First-principles data

N on O's site near the interface of Al2O3 on Al0.25Ga0.75N(0001), 1.0 Å into the amorphous Al2O3 from interface 1, the Ga face, (0001), of Al0.25Ga0.75N against Al2O3, at a site bonded to 2 Al + 1 Ga; HSE06 (remark: one site in one model; a nearby site is lower; a lower state of another sort isn't counted; includes a wider rearrangement of the stack; not converged with the cell's size; this method missed its lab check); Hubbard U of the defect level, U_eff, with q = +3 as the middle charge state 0.21 eV; Hubbard U of the defect level, U_eff, with q = +2 as the middle charge state 0.84 eV
near-interface titanium interstitial in SiO₂/Si(001) model 2, 1.0 Å into the Si from interface 1, bonded to 3 O + 1 Si at charge +2, bonded to 3 O + 1 Si at charge -1; HSE06 (remark: one site in one model); Hubbard U of the defect level, U_eff, with q = 0 as the middle charge state -0.19 eV
vacant O site near the boundary between Al₂SiO₅ and GaN(0001), depth 4.8 Å in a-Al₂SiO₅ from interface 2 with the N face (000-1) of GaN, site with 3 Al neighbours; HISS (remark: one site in one model; includes a wider rearrangement of the stack; not converged with the cell's size; a lower structure may be missing; the same calculation in HSE06 missed its lab check); Hubbard U of the defect level, U_eff, with q = +1 as the middle charge state -1.93 eV
substitutional C on the Si site near the SiO₂/4H-SiC(11-20) interface, depth 0.9 Å on the 4H-SiC side of interface 1, 3C+1O coordination; HSE06 (remark: one site in one model; this method missed its lab check); Hubbard U of the defect level, U_eff, with q = +1 as the middle charge state 0.13 eV; Hubbard U of the defect level, U_eff, with q = 0 as the middle charge state 3.38 eV; Hubbard U of the defect level, U_eff, with q = -1 as the middle charge state 0.31 eV
C interstitial near the amorphous HfO₂/amorphous In₃GaZn₂O₈ interface, 0.9 Å into the amorphous In3GaZn2O8 from interface 2, bonded to 3 O at charge +4, bonded to 1 In + 2 O at charge +2; r2SCAN (remark: one site in one model; includes a wider rearrangement of the stack; not converged with the cell's size; its depth differs with its charge; the same calculation in HSE06 missed its lab check); Hubbard U of the defect level, U_eff, with q = +3 as the middle charge state -2.68 eV
interstitial H at the interface between SiO₂ and Si₀.₇₅Ge₀.₂₅(001) strained to the Si lattice, distance to interface 1 = 0.6 Å, in a-SiO₂, CN(Si) = 1 at q = +1, CN(Si) = 1 at q = -1; TASK (remark: one site in one model; includes a wider rearrangement of the stack; its rebonding leaves an atom further out short of a bond; the same calculation in HSE06 missed its lab check); Hubbard U of the defect level, U_eff, with q = 0 as the middle charge state 0.61 eV
V_Ga near the HfO₂/(110)-oriented GaAs interface, 3.3 Å into the GaAs from interface 2, lower (110) GaAs surface against HfO₂, 4 As nearest neighbours; TASK (remark: one site in one model; the defect moves or rebonds away from this site; includes a wider rearrangement of the stack; not converged with the cell's size; the same calculation in HSE06 missed its lab check); Hubbard U of the defect level, U_eff, with q = +2 as the middle charge state -0.48 eV; Hubbard U of the defect level, U_eff, with q = +1 as the middle charge state 0.76 eV
Ga-on-As defect near the interface of Al₂O₃ on an As-terminated GaAs(001) substrate, 3.4 Å into the GaAs from interface 2, the lower As-terminated (001) face of GaAs against Al2O3, at a site bonded to 4 Ga; HSE06 (remark: one site in one model; not converged with the cell's size; this method missed its lab check); Hubbard U of the defect level, U_eff, with q = -1 as the middle charge state 0.31 eV
V_Ga near the HfO₂/(0001)-oriented GaN interface, 0.9 Å into the GaN from interface 1 (Ga-face (0001) GaN against HfO₂), site bonded to 3 N + 1 O; HSE06 (remark: one site in one model; this method missed its lab check); Hubbard U of the defect level, U_eff, with q = -2 as the middle charge state 0.43 eV
O interstitial near the amorphous HfO₂/amorphous InGa₃Zn₂O₈ interface, 0.1 Å past interface 2 into the amorphous HfO₂, for q = +2 bound to 1 In + 2 O, for q = -2 bound to 2 Ga + 1 In + 1 Zn; r2SCAN (remark: one site in one model; the defect moves or rebonds away from this site; the same calculation in HSE06 missed its lab check); Hubbard U of the defect level, U_eff, with q = -1 as the middle charge state -0.96 eV
interstitial H near the interface of SiO₂ with GaN of either polarity, 1.5 Å into the amorphous SiO2 from interface 1, the Ga face, (0001), of GaN against SiO2, bonded to 1 O at charge +1, bonded to 1 Ga at charge -1; HISS (remark: one site in one model; the H stays a proton, with its electrons on the stack's own atoms; the same calculation in HSE06 missed its lab check); Hubbard U of the defect level, U_eff, with q = 0 as the middle charge state -0.95 eV
substitutional Ga on the As site near the interface of Al₂O₃ on cation-terminated In₀.₅Ga₀.₅As(001), site bound to 2 Ga and 2 In in In₀.₅Ga₀.₅As, 7.9 Å from interface 2, where its lower cation-terminated (001) face meets Al₂O₃; TASK (remark: one site in one model; the same calculation in HSE06 missed its lab check); Hubbard U of the defect level, U_eff, with q = 0 as the middle charge state 0.55 eV; Hubbard U of the defect level, U_eff, with q = -1 as the middle charge state 0.43 eV